DFT results

CrTeBr [P3m1] / r²SCAN+rVV10 / EFG V_zz (Cr) 0.29 ×10²¹ V/m² / Cr quadrupolar asymmetry parameter η_Q 0.00 / Cr NQCC (absolute value) 1.06 MHz / highest Cr NQR frequency 0.532 MHz / EFG V_zz (Te) -16.2 ×10²¹ V/m² / Te quadrupolar asymmetry parameter η_Q 0.00
La2YGaC [P4/mmm] / r²SCAN / EFG V_zz (Ga) -1.35 ×10²¹ V/m² / Ga quadrupolar asymmetry parameter η_Q 0.00 / Ga NQCC (absolute value) 5.58 MHz / highest Ga NQR frequency 2.79 MHz / EFG V_zz (C) 0.10 ×10²¹ V/m² / C quadrupolar asymmetry parameter η_Q 0.00
CuAuSn6 [C2/m] / r²SCAN / EFG V_zz (Cu) 0.63 ×10²¹ V/m² / Cu quadrupolar asymmetry parameter η_Q 0.13 / Cu NQCC (absolute value) 3.35 MHz / highest Cu NQR frequency 1.68 MHz
La2CoRuSi2 [P-4m2] / r²SCAN / EFG V_zz (La) 1.23 ×10²¹ V/m² / La quadrupolar asymmetry parameter η_Q 0.20 / La NQCC (absolute value) 6.14 MHz / highest La NQR frequency 1.31 MHz / EFG V_zz (Co) -5.26 ×10²¹ V/m² / Co quadrupolar asymmetry parameter η_Q 0.00
Y4Bi2AsTe [P2/m] / r²SCAN+rVV10 / EFG V_zz (As) -1.49 ×10²¹ V/m² / As quadrupolar asymmetry parameter η_Q 0.18 / As NQCC (absolute value) 11.2 MHz / highest As NQR frequency 5.63 MHz / EFG V_zz (Te) -3.73 ×10²¹ V/m² / Te quadrupolar asymmetry parameter η_Q 0.08
SrCa2P2 [P-3m1] / r²SCAN+rVV10 / EFG V_zz (Sr) 0.32 ×10²¹ V/m² / Sr quadrupolar asymmetry parameter η_Q 0.00 / Sr NQCC (absolute value) 2.37 MHz / highest Sr NQR frequency 0.395 MHz / EFG V_zz (Ca) 1.62 ×10²¹ V/m² / Ca quadrupolar asymmetry parameter η_Q 0.00
LiPb2B5O10 [P21/m] / r²SCAN / EFG V_zz (Li) -0.121 ×10²¹ V/m² / Li quadrupolar asymmetry parameter η_Q 0.36 / Li NQCC (absolute value) 0.117 MHz / highest Li NQR frequency 0.060 MHz / EFG V_zz (Pb) -24.1 ×10²¹ V/m² / Pb quadrupolar asymmetry parameter η_Q 0.64
BiFePaO5 [C2/c] / r²SCAN+U / EFG V_zz (Bi) 21.2 ×10²¹ V/m² / Bi quadrupolar asymmetry parameter η_Q 0.58 / Bi NQCC (absolute value) 216 MHz / highest Bi NQR frequency 35.0 MHz / EFG V_zz (Fe) -9.10 ×10²¹ V/m² / Fe quadrupolar asymmetry parameter η_Q 0.94
NaBe2GaCl6 [C2/c] / r²SCAN / EFG V_zz (Na) 0.28 ×10²¹ V/m² / Na quadrupolar asymmetry parameter η_Q 0.82 / Na NQCC (absolute value) 0.709 MHz / highest Na NQR frequency 0.392 MHz / EFG V_zz (Be) -0.27 ×10²¹ V/m² / Be quadrupolar asymmetry parameter η_Q 0.63
Cs3Cr2SnCl9 [C2] / r²SCAN+U+rVV10 / EFG V_zz (Cr) -4.83 ×10²¹ V/m² / Cr quadrupolar asymmetry parameter η_Q 0.46 / Cr NQCC (absolute value) 17.5 MHz / highest Cr NQR frequency 9.07 MHz / EFG V_zz (Sn) 6.70 ×10²¹ V/m² / Sn quadrupolar asymmetry parameter η_Q 0.92
Sr2InSbP [P21/m] / r²SCAN+rVV10 / EFG V_zz (In) -11.7 ×10²¹ V/m² / In quadrupolar asymmetry parameter η_Q 0.47 / In NQCC (absolute value) 218 MHz / highest In NQR frequency 35.6 MHz / EFG V_zz (Sb) -17.6 ×10²¹ V/m² / Sb quadrupolar asymmetry parameter η_Q 0.06
Au6InSb [P4/mmm] / r²SCAN / EFG V_zz (In) -1.40 ×10²¹ V/m² / In quadrupolar asymmetry parameter η_Q 0.00 / In NQCC (absolute value) 26.2 MHz / highest In NQR frequency 4.36 MHz / EFG V_zz (Sb) 4.54 ×10²¹ V/m² / Sb quadrupolar asymmetry parameter η_Q 0.00
CsAc(SeO4)2 [P-3] / r²SCAN / EFG V_zz (Se) -5.98 ×10²¹ V/m² / Se quadrupolar asymmetry parameter η_Q 0.00
Ta3VCr8 [P3m1] / r²SCAN / EFG V_zz (V) 0.17 ×10²¹ V/m² / V quadrupolar asymmetry parameter η_Q 0.00 / V NQCC (absolute value) 0.218 MHz / highest V NQR frequency 0.047 MHz
K2Na3TlBr6 [C2/m] / r²SCAN+rVV10 / EFG V_zz (K) -0.89 ×10²¹ V/m² / K quadrupolar asymmetry parameter η_Q 0.06 / K NQCC (absolute value) 1.30 MHz / highest K NQR frequency 0.650 MHz / EFG V_zz (Tl) -3.81 ×10²¹ V/m² / Tl quadrupolar asymmetry parameter η_Q 0.34
NaSc2I6 [P-31c] / r²SCAN+rVV10 / EFG V_zz (Na) -0.016 ×10²¹ V/m² / Na quadrupolar asymmetry parameter η_Q 0.00 / Na NQCC (absolute value) 0.041 MHz / highest Na NQR frequency 0.020 MHz / EFG V_zz (I) -17.9 ×10²¹ V/m² / I quadrupolar asymmetry parameter η_Q 0.53